Computed values

HSE06 ΔSCF on r2SCAN+rVV10 geometries predicts that an N atom (in a molecule with no bond to the surface; bonded to 2 N; accepting an H bond from N) of intact adsorbed benzotriazole on β-Si3N4(0001) with 6.0 NH2 and 6.0 NH per nm² (coverage 0.67 per nm²) (remark: not checked against measurements) has a core-level N 1s binding-energy shift (relative to N bonded to 2 N in gaseous benzotriazole) of -1.69 eV.
r2SCAN+rVV10 gives the removal of one surface atom as Ge(g) on germanium (100) surface, initially bare with p(2×2) buckled dimers, with 1.6 × 10¹⁴ S atoms/cm² adsorbed (cell area 1.28 nm²) (remark: not checked against measurements; a rebuilt layer, which a real surface needn't reach; an upper bound) an E<sub>rem</sub>, lowest value among the sites found, any ligands sourced from the surface of 4.56 eV.
hybrid DFT (HSE06) predicts that interstitial F near the interface of amorphous HfO2 on amorphous InGaZn4O7 (1.9 Å into the amorphous InGaZn4O7 from interface 1, bonded to 2 Zn at charge -1) (remark: one site in one model; shallow levels aren't counted; includes a wider rearrangement of the stack; the defect moves or rebonds away from this site) has a q for E<sub>VBM</sub> ≤ E<sub>F</sub> ≤ E<sub>CBM</sub> in a-InGaZn<sub>4</sub>O<sub>7</sub> of -1 e.
HSE06 on r2SCAN geometries predicts that an O atom (neighbours Ga at 1.84 Å (which has 5 O), Ga at 1.85 Å (3 O), Zn at 2.04 Å (5 O); 3.39 Å from the defect) at an O vacancy with two H 2.3 and 2.4 Å away (charge +1; as H2; the missing O was bonded to 3 Ga; the metals nearest to the vacant site are Ga at 1.7 Å, Ga at 2.6 Å, Ga at 2.8 Å, Ga at 2.9 Å and Ga at 3.4 Å) in amorphous oxide of Ga and Zn in the atomic ratio 5:1 (remark: a learned potential made the glass; this form is never the stable one in HSE06) has an integrated s spin density within the atom's PAW sphere of 0.008 electrons and an on-site p spin magnetisation within the PAW radius of 0.061 electrons.
HSE06 ΔSCF on r2SCAN+rVV10 geometries gives a Hf atom (in C6H16HfN2; bonded to 2 N, and to 3 O of the surface) of the adsorbed product of the step O-H* + O-Hf(NEtMe)3* → (O)2Hf(NEtMe)2* + HNEtMe (earlier: Hf(NEtMe)4 binds at O-H and loses NEtMe as HNEtMe) on HfO<sub>2</sub> (amorphous, 6.7 surface OH per nm²) (at a coverage of 0.84/nm²) (remark: its lab check passed, but had no case like this; one small patch, and a learned potential made the glass; the product may have lower forms; less sure for a transition metal in a compound) an E<sub>B</sub>(Hf 4f7/2) − E<sub>B</sub>(substrate Hf 4f7/2) of -0.32 eV.
optB86b-vdW on r2SCAN geometries predicts that interstitial Na (Na<sub>i</sub>) in Nb<sub>4</sub>N<sub>3</sub> [I4/mmm, #139] (remark: not checked against measurements) has a dissolution energy of Na, referenced to bulk Na of 7.32 eV.
PBEsol on r2SCAN+rVV10 geometries predicts that a shorted capacitor of wurtzite Al0.67Sc0.33N (0001) on Pt(111) and under Zr-ended ZrN(111) (8 cation planes thick, ordered alloy with zigzag chains of the rarer cation, fcc Pt and rock-salt ZrN strained to fit the film, abrupt single-domain model, polarized toward the top interface) (remark: not checked against measurements; a band edge may be pinned at the Fermi level) has an electric field in the film perpendicular to the interfaces (positive in the polarisation direction) of -6.7 MV/cm.
r2SCAN+rVV10 on r2SCAN geometries predicts that interstitial Zr in amorphous Si<sub>3</sub>N<sub>4</sub> (charge q = +1, E<sub>F</sub> − E<sub>VBM</sub> = E<sub>g</sub>/2, mean of the per-cell minimum-energy sites) (remark: not checked against measurements; a learned potential made the glass; the guest binds to a flaw of the glass in some cells; an electronic state is unsure) has a dissolution energy relative to bulk Zr of -0.09 eV and a solution energy (atomic Zr reference) of -6.04 eV.
PBEsol ΔSCF on r2SCAN+rVV10 geometries predicts that a surface O atom (bonded to 3 Ga; 0.1 Å above the adsorbate-free surface's top heavy atom) beside reacted TaCl5 (split into Cl4Ta (on Ga and O) and Cl (on Ga)) on bare β-Ga2O3(010) (coverage 0.73 per nm²) (remark: its lab check passed, but had no case like this; the surface is metastable, as it has a lower form; other products may be lower) has an O 1s core-level binding energy (CLBE, from the surface's pre-adsorption vacuum level, aligned to one measured peak) of 536.47 eV and an E<sub>B</sub>(O 1s) − E<sub>B</sub>(substrate O 1s) of 0.05 eV.
HISS gives a Ge vacancy near the interface of pseudomorphic Ge on Si(001) (3.6 Å into the Ge from interface 1, at a site bonded to 4 Ge, Fermi level at the VBM of Ge, against Ge) (remark: one site in one model; not checked against measurements) an E<sub>f</sub> (q = 0) of 2.54 eV, an E<sub>f</sub> (q = -1) of 2.75 eV and an E<sub>f</sub> (q = -2) of 3.24 eV.
LC-ωPBE-D3(BJ)/SMD//B3LYP-D4 gives OH⁻-mediated Si–O bond scission in the SiO<sub>2</sub> model cluster Si(OH)<sub>3</sub>-OSi(OSiH<sub>3</sub>)<sub>3</sub> in water (3 additional explicit water molecules, 1 M etchant, associative mechanism) (remark: this method missed its lab check) an activation free energy at 25 °C (largest rise from the reactants or any earlier minimum) of 54.5 kJ mol⁻¹ and a log10 k (Eyring, per bond, k in s⁻¹, 25 °C, 1 M etchant) of 3.2.
DD-r2SCAN predicts that the S-Ge pair (S<sub>O</sub>–Ge<sub>Si</sub>) in α-quartz silicon dioxide [P3<sub>2</sub>21, #154] (most favourable atomic arrangement for each defect charge) (remark: not checked against measurements) has a charge-state transition level (0/1+) referenced to the VBM of 3.00 eV, a dε(+1/0)/dP, referenced to the VBM of 63 meV/GPa and a pressure derivative of the (+1/0) level depth below the conduction-band minimum of 66 meV/GPa.
DLPNO-CCSD(T)/CBS//B3LYP-D4 plus ωB97M-V/SMD solvation predicts that the aqueous reaction HCl + Ge(OH)2(GeH3)(OGeH3) → GeH3(OH) + GeCl(OH)2(GeH3) (undissociated molecules at 1 mol/L in pure water, no explicit solvent) (remark: checked against only a few measurements) has a Δ<sub>r</sub>G(25 °C) of -37.5 kJ mol⁻¹.
hybrid DFT (HSE06) gives a substitutional Zn impurity at the Sn site (Zn<sub>Sn</sub>) in rutile stannic oxide [P4<sub>2</sub>/mnm, #136] (charge +2, spin 2, about C2v symmetry, nucleus: Sn with 6 O at 2.02 to 2.19 Å, 3.72 Å from the atom with the most spin, mean of 4 alike) (remark: a lower, rearranged state exists; the isotropic part lacks core polarization) a Fermi contact term of the ¹¹⁹Sn hyperfine interaction of 30.1 MHz and a ¹¹⁹Sn dipolar hyperfine coupling T (A∥ = a<sub>iso</sub> + 2T) of 1.28 MHz.
HSE06 on r2SCAN geometries gives an In atom (bonded to 5 O; to 6 O without the defect; 2.47 Å from the defect) at an O vacancy holding one H (charge -1; as H on metal; the missing O was bonded to 1 In, 2 Ga and 1 Zn; nearest metals Zn at 1.9 Å, Ga at 1.9 Å, In at 2.5 Å, Ga at 2.9 Å and Ga at 3.1 Å) in amorphous InGaZnO4 (remark: such values missed their lab check, which had only other elements; a learned potential made the glass; it may ionize in a larger cell; metals trap two of the electrons, and in HSE06 such forms are almost never as stable as charge +1; includes a lasting rearrangement of the glass) a ¹¹⁵In nuclear quadrupole coupling constant (C_Q) of 408 MHz.
r2SCAN+rVV10 gives a Cl atom (in Cl3Ti; bonded to Ti, and to Ti of the surface; one of 3 alike) of the adsorbed product of the step TiCl4 → TiCl3* + Cl* on bare TiN(100) (coverage 0.86 per nm²) (remark: not fully relaxed in its magnetic state; the product may have lower forms) a r(Cl-Ti) of 2.31 Å, a Cl–Ti(surf) bond length of 2.59 Å and a perpendicular height above the outermost heavy atom of the adsorbate-free substrate of 2.5 Å.
DD-RSH-CAM gives Pt on Te's site in alpha-TeO2 [P41212] (remark: spin-orbit coupling matters here, and is left out; less sure for a partly filled d or f shell; the host's gap may be too wide) a charge-state transition level (1-/0) referenced to the VBM of 1.29 eV, a charge-state transition level (1-/0) under the CBM of 3.68 eV, a charge-state transition level (2-/1-) referenced to the VBM of 1.97 eV and a charge-state transition level (2-/1-) under the CBM of 3.00 eV.
RPBE gives a single Co adatom on Ga-substituted Ta(110) (Ga in 1/4 of the top layer) (remark: the same calculation in r2SCAN+rVV10 missed its lab check on metal adatoms; the added element's arrangement is assumed) an adatom adsorption energy E<sub>ads</sub> (gas-phase atom as zero, negative if bound) of -4.226 eV.
LAK on r2SCAN geometries predicts that an In atom (bonded to 5 O; 3.85 Å from the defect) at an O vacancy (charge 0; the missing O was bonded to 2 In and 2 Zn; nearest metals In at 1.4 Å, Zn at 1.7 Å, In at 2.6 Å, Zn at 2.7 Å and Zn at 3.0 Å) in amorphous In-Zn oxide (In:Zn = 1:1) (remark: such values missed their lab check, which had only other elements; a learned potential made the glass; it may ionize in a larger cell) has a ¹¹⁵In nuclear quadrupole coupling constant (C_Q) of 320 MHz.
hybrid DFT (HSE06) predicts that Bi on In's site in bixbyite In2O3 [Ia-3] (charge +1, spin 1/2, on the In site with 6 O at a mean 2.19 Å, about C2 symmetry) has a spin population summed over all Bi atoms of 0.19 electrons, a spin population summed over all In atoms of 0.01 electrons and a spin population summed over all O atoms of 0.80 electrons.
hybrid DFT (HSE06) predicts that a substitutional Ir impurity at the Si site (Ir<sub>Si</sub>) in HfSiO<sub>4</sub> (hafnium orthosilicate) [I4<sub>1</sub>/amd, #141] (using elemental reference phases for the atomic chemical potentials) (remark: a hybrid suits this metal reservoir poorly; not checked against measurements) has a stable charge state q at midgap E<sub>F</sub> of 0.00 e, a formation energy (charge +2, Fermi level at VBM) of 6.59 eV, a formation energy (charge +1, Fermi level at VBM) of 7.97 eV, a formation energy (charge -1, Fermi level at VBM) of 14.02 eV, a formation energy (charge -2, Fermi level at VBM) of 19.08 eV and a formation energy (charge -4, Fermi level at VBM) of 29.91 eV.
PW6B95-D3(BJ)//ωB97X-D3(BJ) gives the reactant complex of the gas-phase abstraction Co(acac)2 + NH2 → Co(CH3C(O)CHC(CH2)O)(acac) + NH3 (quintet; acac: acetylacetonate) (remark: not checked against measurements) an enthalpy relative to the separated reactants at 298 K of -58.5 kJ mol⁻¹.
r2SCAN+rVV10 gives a free-standing (101) film of 6 cation layers cut from tetragonal (P42/nmc) Hf0.5Zr0.5O2 (indexed on a 3.6 × 3.6 × 5.2 Å cell, Hf and Zr in alternate planes, bare, doped with 2 Sm for Hf and 1 O vacancy per 45 Å² cell, dopants in the outermost cation layer) (remark: not checked against measurements; the doped film is only metastable; the k-mesh can miss a band edge; 4f levels left out) a depth of the valence band maximum below the vacuum level of the face near the dopants of 6.90 eV, an E<sub>vac</sub> − E<sub>VBM</sub> at the far surface of 7.12 eV, a dopant-side electron affinity of 2.55 eV, an electron affinity of the far surface of 2.77 eV and a calculated band gap (counting any surface states) of 4.3 eV.
PBEsol on rescaled r2SCAN geometries gives I at a vacancy trap on the Ti sublattice of Ti<sub>2</sub>N (dititanium nitride) [P4<sub>2</sub>/mnm, #136] (I in V_Ti (8 Ti, 2 N nearby), displaced host N, solution energy with vacancy formation, μ_I from I2(g), μ_Ti = elemental Ti) (remark: not checked against measurements) an energy of solution ΔE<sub>sol</sub> (ZPE not included) of 4.75 eV and a dissolution energy with r2SCAN zero-point correction of 4.77 eV.
r2SCAN molecular dynamics gives the recoil ejection of I from the surface of H-terminated Si(100)-(2×1) (initially one H per dimer atom) with 0.8 H atoms per nm² replaced by I (individual trajectory of iodine recoiling perpendicularly outward from the very top of the slab, initial kinetic energy 4.331 eV, 1 I–Si bond to the surface, 0 K, 1.18 nm² cell) a ΔPE at 20.59 fs of 0.55 eV, a ΔPE at 42.59 fs of 1.32 eV, a ΔPE at 71.19 fs of 2.25 eV, a ΔPE at 104.19 fs of 3.00 eV and a ΔPE at 148.19 fs of 3.27 eV.
DFT (r2SCAN) gives an ordinary bond between two Si atoms near the boundary between SiO<sub>2</sub> and Si<sub>0.75</sub>Ge<sub>0.25</sub>(001) epitaxially strained to Si (1.5 Å into the Si0.75Ge0.25 from interface 1, total charge 0, reaction: Si-Si + H2O → Si-OH + H-Si) (remark: one path at one site in one model; not checked against measurements) an E<sub>FS</sub> − E<sub>IS</sub> of -0.03 eV.
DFT (r2SCAN) predicts that a Zn atom (bonded to 3 O; 3.50 Å from the defect) at an O vacancy holding two H (charge +2; as one H on metal and a hydroxyl; the missing O was bonded to 1 Ga and 3 Zn; nearest metals Ga at 1.8 Å, Zn at 1.9 Å, Zn at 2.5 Å, Ga at 3.2 Å and Zn at 3.2 Å) in amorphous oxide of Ga and Zn in the atomic ratio 1:5 (remark: not checked against measurements; a learned potential made the glass; without the cell's charged background, about 0.2 eV higher per unit of positive charge; with the core hole its sign may differ) has an initial-state zinc 1s core-electron binding energy minus its mean value in the film without defects of 0.73 eV and an initial-state ΔBE(Zn 1s) vs. the same atom without the defect of 0.09 eV.
r2SCAN+rVV10 gives non-polar orthorhombic (Pbcn) HfO<sub>2</sub> with Ca on 3.12% of the cation sites, compensating vacancies on 1.56% of the O sites and uncompensated vacancies on 3.12% of the O sites (zero stress, one Hf<sub>31</sub>CaO<sub>61</sub> special quasirandom structure (SQS)) (remark: not checked against measurements) a shortest edge length of the pseudo-cubic unit cell of 4.926 Å, a b<sub>pc</sub> (a<sub>pc</sub> ≤ b<sub>pc</sub> ≤ c<sub>pc</sub>) of 5.190 Å and a longest edge of the pseudocubic cell of 5.659 Å.
DD-PBE0 on HSE06 geometries gives the Ti-B pair (Ti<sub>Mg</sub>–B<sub>Mg</sub>) in B1 magnesia (charge +2, spin 1/2, about C1 symmetry, nucleus: Mg with 6 O at 2.07 to 2.24 Å, 2.94 Å from the atom with the most spin) a C<sub>Q</sub>(²⁵Mg) of 5.71 MHz and a Voronoi spin population of the atom of 0.002 electrons.
HSE06-D3(BJ)//r2SCAN+rVV10 gives the etch step (*F)(*O)3ZnF → the surface without it + ZnF2(g) (ZnF2 leaving; once the site has reacted with 2 HF) on bare wurtzite ZnO(10-10) (1.34 nm² cell) (remark: not checked against measurements; a higher saddle may lie on the way; it's only for a move to another site; the saddle may be that of another motion) a forward barrier height ΔE‡ of 2.56 eV, a reverse barrier height measured from the adsorbed product state of 0.73 eV and an overall reaction barrier, taken as the greatest climb from any state to a later one on the energy profile including desorption of 3.56 eV.
transition-state theory with Eckart tunneling on PBE0-D3(BJ)//ωB97X-D3(BJ) predicts that the gas-phase abstraction Rh(EtCp)(CO)2 + O → Rh(cyclo[C(CHCH3)CHCHCHCH])(CO)2 + OH (remark: not checked against measurements; overstated, as the saddle lies below the reactants) has a log₁₀ of the rate coefficient in cm³ molecule⁻¹ s⁻¹ at 100 °C in the high-pressure limit of -9.2, a log₁₀ of the rate coefficient in cm³ molecule⁻¹ s⁻¹ at 200 °C in the high-pressure limit of -9.2, a log₁₀ of the rate coefficient in cm³ molecule⁻¹ s⁻¹ at 300 °C in the high-pressure limit of -9.2 and a log₁₀ of the rate coefficient in cm³ molecule⁻¹ s⁻¹ at 400 °C in the high-pressure limit of -9.3.
optB88-vdW//rev-vdW-DF2 gives TiCl4 adsorbed on Al-terminated γ-TiAl(110) precovered with 3.7 CH3CH(CH2)CH3 per nm² (A = 1.37 nm²) (remark: the same calculation in rev-vdW-DF2 missed its lab check on clean surfaces; the layer rearranges into a higher form than its reference, and a lower one may exist; may include a further rebuilding of the surface) an adsorption energy, with more negative values meaning stronger binding of -0.88 eV and a shift in adsorption energy vs. the clean surface (positive if weaker) of 1.62 eV.